{"compound": "WC", "space_group": "P-6m2", "system": "Hf diffusion by exchange with a vacancy, W sublattice, paired with V_W, rich limits at the elemental references or the onset of spontaneous vacancy formation, other compounds not considered", "method": "optB86b-vdW on r2SCAN geometries", "remark": "the same calculation in r2SCAN missed its lab check; may not be converged with the cell's size; diffusion in real samples may be far faster", "activation energy of diffusion with equilibrium vacancies, W-rich [eV]": 9.90, "activation energy of diffusion with equilibrium vacancies, C-rich [eV]": 9.41}
{"compound": "HfN", "space_group": "Fm-3m", "system": "Cr diffusion by exchange with a vacancy, Hf sublattice, paired with V_Hf, rich limits at the elemental references or the onset of spontaneous vacancy formation, other compounds not considered", "method": "optB86b-vdW on r2SCAN geometries", "remark": "the same calculation in r2SCAN missed its lab check; diffusion in real samples may be far faster", "activation energy of diffusion with equilibrium vacancies, Hf-rich [eV]": 4.84, "activation energy of diffusion with equilibrium vacancies, N-rich [eV]": 3.18}
{"compound": "V2N", "space_group": "P-31m", "system": "Mo migration by the vacancy mechanism, on V's site, paired with a vacancy of V, rich limits set by the pure elements or spontaneous vacancies, ignoring other compounds", "method": "optB86b-vdW on r2SCAN geometries", "remark": "the same calculation in r2SCAN missed its lab check; a lower path may be missing; diffusion in real samples may be far faster", "activation energy of diffusion with equilibrium vacancies, V-rich [eV]": 5.27, "activation energy of diffusion with equilibrium vacancies, N-rich [eV]": 3.62}
{"compound": "NbN", "space_group": "P-6m2", "system": "Be diffusion by exchange with a vacancy, Nb sublattice, paired with V_Nb, rich limits at the elemental references or the onset of spontaneous vacancy formation, other compounds not considered", "method": "PBEsol on r2SCAN geometries", "remark": "the same calculation in r2SCAN missed its lab check; diffusion in real samples may be far faster", "activation energy of diffusion with equilibrium vacancies, Nb-rich [eV]": 5.25, "activation energy of diffusion with equilibrium vacancies, N-rich [eV]": 2.59}
{"compound": "Ru", "space_group": "P63/mmc", "system": "Ir diffusion by exchange with a vacancy, Ru-site substitutional–vacancy pair, vacancy also on the Ru site", "method": "PBEsol on r2SCAN geometries", "remark": "the same calculation in r2SCAN missed its lab check on differences between solutes", "activation energy of diffusion with equilibrium vacancies [eV]": 5.57, "diffusion activation energy at constant vacancy concentration [eV]": 2.53}
{"compound": "Mo", "space_group": "Im-3m", "system": "K diffusion by exchange with a vacancy, Mo-site substitutional–vacancy pair, vacancy also on the Mo site", "method": "optB86b-vdW on r2SCAN geometries", "remark": "the same calculation in r2SCAN missed its lab check on differences between solutes", "activation energy of diffusion with equilibrium vacancies [eV]": 3.69, "diffusion activation energy at constant vacancy concentration [eV]": 0.79}
{"compound": "ZrSi2", "space_group": "Cmcm", "system": "Co diffusion by exchange with a vacancy, Si-site substitution with a V_Si partner, c < a < b setting, rich conditions bounded by elemental references or zero vacancy formation energy, other phases neglected", "method": "optB86b-vdW on r2SCAN geometries", "remark": "the same calculation in r2SCAN missed its lab check; diffusion in real samples may be far faster", "activation energy of diffusion with equilibrium vacancies, Zr-rich [eV]": 1.27, "activation energy of diffusion with equilibrium vacancies, Si-rich [eV]": 2.27}
{"compound": "ZrB2", "space_group": "P6/mmm", "system": "Sb diffusion by exchange with a vacancy, Zr sublattice, paired with V_Zr, rich limits at the elemental references or the onset of spontaneous vacancy formation, other compounds not considered", "method": "r2SCAN", "remark": "this method missed its lab check; may not be converged with the cell's size; an upper bound; diffusion in real samples may be far faster", "activation energy of diffusion with equilibrium vacancies, Zr-rich [eV]": 9.35, "activation energy of diffusion with equilibrium vacancies, B-rich [eV]": 6.15}
{"compound": "Re", "space_group": "P63/mmc", "system": "Ge migration by the vacancy mechanism, on Re's site, paired with a vacancy of Re", "method": "optB86b-vdW on r2SCAN geometries", "remark": "the same calculation in r2SCAN missed its lab check on differences between solutes", "activation energy of diffusion with equilibrium vacancies [eV]": 4.67, "diffusion activation energy at constant vacancy concentration [eV]": 1.33}
{"compound": "ScAl", "space_group": "Pm-3m", "system": "Ru migration by the vacancy mechanism, starting from Ru on Sc's site and a vacancy of Sc, whose lowest pair has Ru moved to Al's site, rich limits set by the pure elements or spontaneous vacancies, ignoring other compounds", "method": "PBEsol on r2SCAN geometries", "remark": "the same calculation in r2SCAN missed its lab check; the whole cell distorts, so it may depend on the cell's size; may not be converged with the cell's size; an upper bound; diffusion in real samples may be far faster", "activation energy of diffusion with equilibrium vacancies, Sc-rich [eV]": 2.62, "activation energy of diffusion with equilibrium vacancies, Al-rich [eV]": 1.69}
{"compound": "Ta2C", "space_group": "P-3m1", "system": "Fe diffusion by exchange with a vacancy, Ta sublattice, paired with V_Ta, rich limits at the elemental references or the onset of spontaneous vacancy formation, other compounds not considered", "method": "optB86b-vdW on r2SCAN geometries", "remark": "the same calculation in r2SCAN missed its lab check; diffusion in real samples may be far faster", "activation energy of diffusion with equilibrium vacancies, Ta-rich [eV]": 7.75, "activation energy of diffusion with equilibrium vacancies, C-rich [eV]": 6.75}
{"compound": "RhAl", "space_group": "Pm-3m", "system": "Bi diffusion by exchange with a vacancy, Rh sublattice, paired with V_Rh, rich limits at the elemental references or the onset of spontaneous vacancy formation, other compounds not considered", "method": "r2SCAN", "remark": "this method missed its lab check; may not be converged with the cell's size; an upper bound; diffusion in real samples may be far faster", "activation energy of diffusion with equilibrium vacancies, Rh-rich [eV]": 4.79, "activation energy of diffusion with equilibrium vacancies, Al-rich [eV]": 3.01}